Calculated properties

With r2SCAN, we obtain for Ca2Pt6SiB (space group R-3m, #166) a 11 component of the elastic stiffness tensor in Voigt notation of 241 GPa, a 12 component of the elastic stiffness tensor in Voigt notation of 99.8 GPa, a 13 component of the elastic stiffness tensor in Voigt notation of 136 GPa, a 33 component of the elastic stiffness tensor in Voigt notation of 214 GPa, a 44 component of the elastic stiffness tensor in Voigt notation of 57.8 GPa and a 14 component of the elastic stiffness tensor in Voigt notation of -22.9 GPa.
Calculations on MgAu2F12 (space group C2/c, #15) with r2SCAN yield a number of 5d electrons per gold atom in filled states of 7.9, a band center ε_5d − E_VBM of occupied Au states of -5.16 eV, a number of 2p electrons per fluorine atom in filled states of 5.5 and a band center ε_2p − E_VBM of occupied F states of -2.30 eV.
Calculations on HfNbO4 (space group Cmmm, #65) with r2SCAN yield a Nb spin moment magnitude (with SOC) of 0.47 μB.
With r2SCAN, we obtain for CaYSn6 (space group P4/mmm) a bare intraband plasma frequency ħω_p of 6.30 eV, an unscreened plasma energy (minimum over polarisation directions) of 6.10 eV, a lowest plasmon energy ħω_pl of 13.55 eV, a plasmonic quality factor −ε1/ε2 at 633 nm of 1.1, a percentage of solar radiation absorbed by an opaque slab of 21 % and a VLT (10 nm film) of 18 %.